Computed values

| crystal | symmetry | case | method | remark | CQ(¹⁴N) [MHz] | local spin population from Voronoi analysis [electrons] |
|---|---|---|---|---|---|---|
| wurtzite AlN | P6_3mc | native Al interstitial, charge +2, spin 1/2, about C3v symmetry, nucleus: N with 4 Al at 1.88 to 1.90 Å, 4.72 Å from the atom with the most spin, mean of 3 alike | r2SCAN on HSE06 geometries | this charge is never the stable one | 0.09 | 0.004 |
| β-Si3N4 | - | Ti incorporated on the Si sublattice neighboring a vacancy on the N sublattice, charge -2, spin 1/2, on the N site with 3 Si at a mean 1.74 Å, about Cs symmetry, nucleus: N with 2 Si at 1.67 to 1.68 Å and 1 Ti at 2.00 Å, 2.0 Å from the atom with the most spin | r2SCAN on HSE06 geometries | - | 1.29 | 0.016 |
| Si2N2O | Cmc21 | Ge on Si's site, charge -1, spin 1/2, about C1 symmetry, nucleus: N with 2 Si at 1.66 to 1.67 Å and 1 Ge at 1.95 Å, 1.95 Å from the atom with the most spin | r2SCAN on HSE06 geometries | this charge is never the stable one | -1.86 | 0.179 |
| wurtzite GaN | - | Ni incorporated on the Ga sublattice, charge -1, spin 1, about C1 symmetry, nucleus: N with 3 Ga at 1.91 Å and 1 Ni at 2.02 Å, 2.02 Å from the atom with the most spin | r2SCAN on HSE06 geometries | - | -0.59 | 0.085 |